Computed values

r2SCAN meta-GGA gives Fe6SnSb (P-6m2) a density ρ of 8.40 g/cm3, an energy above the lowest-energy combination of other phases of 75 meV per atom, an energy of cohesion of 4.15 eV per atom and a Fermi-level density of states of 0.59 per eV per atom.
r²SCAN+rVV10 predicts that CuY₃As₂O₂ (R3m) has a density ρ of 5.81 g/cm3, an energy above the lowest-energy combination of other phases of 108 meV per atom and an energy of cohesion of 5.92 eV per atom.
r²SCAN+rVV10 predicts that zinc-blende MgSe has a density ρ of 3.29 g/cm3, an energy above the lowest-energy combination of other phases of 24 meV per atom and an energy of cohesion of 3.71 eV per atom. As measured, MgSe (phase not stated) has a density of 4.21 g/cm³ and a cohesive energy of 662 kJ/mol (heats of formation).
r2SCAN meta-GGA gives Mn2AlC (R-3m) a density ρ of 5.47 g/cm3, an energy above the lowest-energy combination of other phases of 21 meV per atom, an energy of cohesion of 4.60 eV per atom and a Fermi-level density of states of 0.23 per eV per atom.
r2SCAN meta-GGA gives PbSr₃O (P6₃/mmc) a density ρ of 5.68 g/cm3, an energy above the lowest-energy combination of other phases of 29 meV per atom and an energy of cohesion of 3.85 eV per atom.
r2SCAN meta-GGA gives FeZr₃C (Cmcm) a density ρ of 6.58 g/cm3, an energy above the lowest-energy combination of other phases of 115 meV per atom, an energy of cohesion of 6.26 eV per atom and a Fermi-level density of states of 0.67 per eV per atom.
r2SCAN meta-GGA predicts that Cr₆B (Cmcm) has a density ρ of 6.45 g/cm3, an energy above the lowest-energy combination of other phases of 125 meV per atom, an energy of cohesion of 3.87 eV per atom and a Fermi-level density of states of 0.22 per eV per atom.
r2SCAN meta-GGA gives Mo₃InN₅ (Cm) a density ρ of 7.62 g/cm3, an energy above the lowest-energy combination of other phases of 64 meV per atom, an energy of cohesion of 5.20 eV per atom and a Fermi-level density of states of 0.16 per eV per atom.
r²SCAN+rVV10 predicts that ScMoSbO6 (P21) has a density ρ of 5.76 g/cm3, an energy above the lowest-energy combination of other phases of 4 meV per atom, an energy of cohesion of 5.81 eV per atom and a Fermi-level density of states of 0.07 per eV per atom.
r2SCAN meta-GGA predicts that TaMn2GeC2 (P63/mmc) has a density ρ of 9.15 g/cm3, an energy above the lowest-energy combination of other phases of 108 meV per atom, an energy of cohesion of 5.80 eV per atom and a Fermi-level density of states of 0.28 per eV per atom.
r2SCAN meta-GGA gives MgAl2TiO6 (P63mc) a density ρ of 3.72 g/cm3, an energy above the lowest-energy combination of other phases of 3 meV per atom and an energy of cohesion of 6.33 eV per atom.
r²SCAN+rVV10 gives PtAg₄Se₃ (P2₁/c) a density ρ of 9.13 g/cm3, an energy above the lowest-energy combination of other phases of 55 meV per atom and an energy of cohesion of 3.52 eV per atom.
r2SCAN meta-GGA gives 6H-BaOsO3 (P63/mmc) a density ρ of 9.28 g/cm3, an energy above the lowest-energy combination of other phases of 61 meV per atom, an energy of cohesion of 5.67 eV per atom and a Fermi-level density of states of 0.35 per eV per atom.
r2SCAN meta-GGA predicts that Pt₂Ti₆CN (R-3) has a density ρ of 8.41 g/cm3, an energy above the lowest-energy combination of other phases of 0 meV per atom, an energy of cohesion of 6.33 eV per atom and a Fermi-level density of states of 0.61 per eV per atom.
r2SCAN meta-GGA gives CoLi₂N (P-3m1) a density ρ of 3.34 g/cm3, an energy above the lowest-energy combination of other phases of -18 meV per atom and an energy of cohesion of 3.55 eV per atom.
r2SCAN meta-GGA gives BaFeTe3 (P-1) a density ρ of 5.51 g/cm3, an energy above the lowest-energy combination of other phases of 59 meV per atom, an energy of cohesion of 3.56 eV per atom and a Fermi-level density of states of 0.10 per eV per atom.